First-principles data

- ScLiSe2 (No. 164): r2SCAN directionally averaged lattice thermal conductivity κL at 300 K 3.380 W/m·K, κL (⊥ c, 300 K) 4.253 W/m·K, c-axis component of the lattice thermal conductivity tensor at 300 K 1.632 W/m·K, κl,avg (300 K, no isotope scattering) 3.433 W/m·K
- 1T-platinum(IV) sulfide (No. 164), (10-10)-plane biaxial strain: +1.5%: optB88-vdW lowest ω_opt(Γ) (< 0 if imaginary) 280.5 cm-1
- ordered Ga0.2Al0.8P (No. 82): PBEsol stiffness matrix element C13 65.26 GPa, stiffness matrix element C33 129.2 GPa, stiffness matrix element C44 60.69 GPa, Poisson's ratio (Hill) 0.271, empirical Vickers hardness estimate 7.084 GPa, polycrystalline longitudinal sound velocity 7.422 km/s
- Y2ZrAs3 (No. 139): HISS calculated band gap 0.00 eV
- TaAsSe (No. 57): r2SCAN ΔHf -0.47 eV atom⁻¹
- MgSnPAs (No. 24): PET-MAD-S 1.6 (machine-learned potential) Voigt–Reuss–Hill shear modulus 23.75 GPa, aggregate Young's modulus Y (VRH) 62.23 GPa, Poisson's ratio (Hill) 0.310, polycrystalline longitudinal sound velocity 4.702 km/s, transverse wave speed cT in a polycrystalline solid 2.466 km/s, Debye temperature from elastic constants 275.6 K
- Ru2CoAl3 (No. 65): OFR2 average DOS within approximately ±0.2 eV of the Fermi level 0.738 states/eV per atom
- BaRhCoSb2 (No. 119): PET-OMat-S (machine-learned potential) lowest ω_opt(Γ) (< 0 if imaginary) 50.93 cm-1
- InS (indium monosulfide) (No. 58), +1% biaxial strain parallel to (100), zero out-of-plane strain: PBEsol total (electronic + ionic) dielectric constant 18.7
- Ba2Sr3Pd (No. 71), (001)-plane biaxial strain: -2.4%: PBEsol (remark: without LO-TO splitting) highest-frequency Γ mode without LO–TO splitting 158 cm-1
- MgBeZn2Te4 (No. 160), (10-10)-plane biaxial strain: -2.4%: PBEsol elastic strain energy 9.096 meV per atom, avg. in-plane stress (+ = tension) -2.230 GPa
- TiNb2TaC4 (No. 47): r²SCAN-L average DOS within approximately ±0.2 eV of the Fermi level 0.356 states/eV per atom
- ordered Zr0.5Ti0.5PdSi2 (No. 99): PET-OMAD-S (machine-learned potential) stiffness matrix element C44 90.49 GPa, Poisson's ratio (Hill) 0.256, polycrystalline longitudinal sound velocity 6.115 km/s, transverse wave speed cT in a polycrystalline solid 3.500 km/s, Debye temperature from elastic constants 467.9 K
- Heusler ScPd2Sn (No. 225), [001] axis strained by +3%, remaining dimensions unchanged: HSE03 average DOS within approximately ±0.2 eV of the Fermi level 0.393 states/eV per atom, mean magnitude of the group velocity on the Fermi surface 6.163 10⁵ m/s
- LiSrAs (No. 194): r2SCAN effective mass of electrons 0.43 mₑ
- LiAgHgSiSe3Te (No. 1): optB86b-vdW ΔHf -0.39 eV atom⁻¹
- Ti5VCN5 (No. 156): vdW-DF2 volume per atom 10.1 A^3/atom
- Li2VI3F (No. 71): r2SCAN (remark: without LO-TO splitting) highest-frequency Γ mode without LO–TO splitting 450 cm-1
- MoVC (No. 122): optB88-vdW average DOS within approximately ±0.4 eV of the Fermi level 0.735 states/eV per atom
- CdZn3Se3Te (Cm), +1.5% uniaxial strain along [001]: r2SCAN (remark: without LO-TO splitting) highest-frequency Γ mode without LO–TO splitting 199 cm-1
- V3Se2 (No. 139): rVV10 stiffness matrix element C33 68.01 GPa, stiffness matrix element C44 8.92 GPa, Poisson's ratio (Hill) 0.288
- CaMgS2 (Cmcm): HSE06 ΔHf -1.84 eV atom⁻¹
- SrPtPdZn (R3m): r2SCAN lowest ω_opt(Γ) (< 0 if imaginary) 74.72 cm-1
- Ag2Sn (No. 15): r2SCAN average DOS within approximately ±0.2 eV of the Fermi level 0.257 states/eV per atom